hybrid DFT (HSE06) predicts that the Va_Mo (q = 0) defect (site 1 of 3) in Mo₃Se₇TaTe (space group P3m1, no. 156) (supercell size: 36 atoms, reference: pure elements) (remark: doubtful: it includes the strain energy of another functional's geometry) has a formation energy of 4.7 eV.
SevenNet-0 (machine-learned potential) gives a neutral Ti vacancy in Sr4TaTi3O12 (space group Im-3m) (40-atom cell, from the pure elements) a formation energy of 9.4 eV.
r2SCAN+D3(BJ) predicts that a neutral Ba vacancy in Ba2Lu2O5 (space group Ima2) (36-atom cell, from the pure elements) has a formation energy of 8.3 eV.
DFT (r2SCAN) predicts that the Va_Cl (q = 0) defect in CdCl₆CrTl (space group P312, no. 149) (supercell size: 27 atoms, reference: pure elements) has a formation energy of 2.4 eV.
N12 gives the Va_Si (q = 0) defect in GeO₈Si₂Sn (space group P2/m, no. 10) (supercell size: 48 atoms, reference: pure elements) (remark: doubtful: it includes the strain energy of another functional's geometry) a formation energy of 13.9 eV.
hybrid DFT (HSE06) gives the Va_Cd (q = 0) defect (next to 6 Te) in Cd₂Pb₆SeTe₇ (space group Pm, no. 6) (supercell size: 32 atoms, reference: pure elements) (remark: doubtful: it includes the strain energy of another functional's geometry) a formation energy of 2.1 eV.
hybrid DFT (HSE06) predicts that a neutral Ti-on-Co antisite (8-fold site) in Ti2Co4Al3 (space group P-3m1) (36-atom cell, from the pure elements) (remark: doubtful: it includes the strain energy of another functional's geometry) has a formation energy of 2.4 eV.
hybrid DFT (HSE06) predicts that the Va_Sr (q = 0) defect in Au₆Ga₂Sr (space group C2/m, no. 12) (supercell size: 36 atoms, reference: pure elements) (remark: doubtful: it includes the strain energy of another functional's geometry) has a formation energy of 3.5 eV.